DFT results

CaCu2S2(11-20) in P-3m1, #164, 3.8 Å thin film
functional: r2SCAN+D4
E_vac − E_CBM: 2.3 eV

Mg3MnO4(1 0 0) in I4/mmm, #139, 4.3 Å thin film
functional: PBEsol+SOC
remark: not the ground state
E_vac − E_CBM: 2.3 eV

K3InBr4(1 0 0) in I4/mmm, #139, 6.5 Å thin film
functional: DFT-LDA
E_vac − E_CBM: 2.0 eV

CaHOF(0 1 0) in Pmn2_1, #31, 11.1 Å thin film
functional: rVV10
E_vac − E_CBM: 2.1 eV

AsSe2 in C2/m, #12, two-dimensional crystal, 2-layer
functional: HSE12s
E_vac − E_CBM: 4.1 eV

Na2ZnPH(1 0 0) in P2_1/m, #11, 12.0 Å thin film
functional: HSE
E_vac − E_CBM: 0.9 eV

SrPbSe2(11-20) in R-3m, #166, 8.7 Å thin film
functional: MS0
E_vac − E_CBM: 2.3 eV

CuGa2AsSe2(0 1 0) in Cmc2_1, #36, 6.8 Å thin film
functional: r²SCAN
E_vac − E_CBM: 4.0 eV

NaHF2(0 0 1) in Pnnm, #58, 6.9 Å thin film
functional: HSE
E_vac − E_CBM: 1.2 eV

Rb2AgTaS4(0 1 0) in Fddd, #70, 16.9 Å thin film
functional: r²SCAN
E_vac − E_CBM: 2.9 eV

ordered GaP0.75Sb0.25(0 1 0) in Cm, #8, 7.9 Å thin film
functional: HSE
E_vac − E_CBM: 3.8 eV

CdI2 in P-3m1, #164, two-dimensional crystal, 2-layer
functional: rVV10
E_vac − E_CBM: 4.3 eV

RbLiZnO2 in C2/m, (110) surface, 12.7 Å film
functional: HISS
E_vac − E_CBM: 1.0 eV

BaAgBiS3(0 0 1) in P2_1/m, #11, 8.8 Å thin film
functional: GGA-PBEsol
E_vac − E_CBM: 3.6 eV

RhPCl2 in P3m1, #156, two-dimensional crystal, 3-layer
functional: optB86b-vdW
remark: doubtful
E_vac − E_CBM: 6.6 eV

GeI2 in P63mc, sheet, 2 layers
functional: HSE
E_vac − E_CBM: 3.5 eV